Simulation summary

compound & space group & case & functional & remark & substitution energy [eV] \\
\hline
ThSb$_2$ & Cmme & Pb replacing Sb (5-fold site), under +1.5% of biaxial strain in the (110) plane, 1 in 16 & AM05 & doubtful: it includes the strain energy of another functional's geometry & 1.38 \\
HgMg$_4$ZnS$_4$Se$_2$ & Cm & I replacing S (site 1 of 4), 1 in 8 & r2SCAN & - & 2.07 \\
MnAlO3 & P-1 & N substituting for O (site 2 of 3), 1 in 18 & PBE & - & 3.71 \\
rock-salt PbTe & Fm$\bar{3}$m & Sb replacing Te, 1 in 16 & SevenNet-l3i5 (machine-learned potential) & - & 0.92 \\
HfGeO4 & I41/a & Al substituting for Ge, 1 in 4 & PBEsol & - & -1.17 \\
chalcopyrite AgInSe2 & I-42d & Sn substituting for In, 1 in 8 & PBE & - & 0.77 \\
HfZrCN & R3m & B replacing C, 1 in 7 & LDA & doubtful: it includes the strain energy of another functional's geometry & 1.05 \\
ordered Ba$_{0.5}$Sr$_{0.5}$TiO$_3$ & Cm & Fe replacing Ti (site 1 of 2), 1 in 6 & LAK & doubtful: it includes the strain energy of another functional's geometry & 6.73 \\
ordered W$_{0.5}$Mo$_{0.5}$O$_3$ & P4mm & Ta replacing W, 1 in 4 & SCAN & doubtful: it includes the strain energy of another functional's geometry & -0.84 \\
wurtzite InN & P63mc & As substituting for N, 1 in 18 & PBEsol & - & 1.17 \\
ordered Mg$_{0.2}$Cd$_{0.4}$Zn$_{0.4}$S & R3m & Te replacing S (site 2 of 5), 1 in 20 & LDA & doubtful: it includes the strain energy of another functional's geometry & 1.83 \\
Ga$_2$AlP$_2$As & P3m1 & Mg replacing Al, 1 in 4 & r2SCAN & - & 1.10 \\
Al4Sb3As & P-43m & Te substituting for Sb, 1 in 12 & LAK & doubtful: it includes the strain energy of another functional's geometry & 0.85 \\
TiMoS$_4$ & P$\bar{6}$m2 & I replacing S (next to 3 Mo), 1 in 16 & MACE-MPA-0 (machine-learned potential) & doubtful: it includes the strain energy of another functional's geometry & 1.44 \\
NaZnAs & P4/nmm & Pb replacing Zn, 1 in 8 & SevenNet-l3i5 (machine-learned potential) & - & 1.23 \\
HfTa$_2$C$_3$ & P$\bar{3}$m1 & N replacing C (next to 3 Hf and 3 Ta), 1 in 12 & PBEsol & - & -1.52 \\
LaBC & I4mm & Ba replacing La, 1 in 8 & PET-MAD-S 1.6 (machine-learned potential) & - & 1.98 \\
Au$_5$Sn & R32 & Sb replacing Sn, 1 in 4 & MACE-MPA-0 (machine-learned potential) & - & 0.39 \\
ordered In$_{2.5}$Ga$_{0.5}$N$_2$As & P31m & Se replacing As, 1 in 6 & PBEsol & doubtful & -0.76 \\
rock-salt LiCl & - & Ag replacing Li, 1 in 27 & PBEsol & - & 3.13 \\
SnPtS$_2$Se$_2$ & P3m1 & As replacing Se (site 1 of 4), 1 in 12 & PBE+D3(BJ) & - & 0.66 \\
CoAl$_3$ & Pm$\bar{3}$m & Si replacing Al, 1 in 24 & PBEsol & - & 0.37 \\
CaMg4Y & F-43m & Mn substituting for Mg, 1 in 16 & PET-OMat-S (machine-learned potential) & - & 0.75 \\
Ta6SnGe & Pm-3 & As substituting for Ge, 1 in 4 & PBE & doubtful: it includes the strain energy of another functional's geometry & -0.04 \\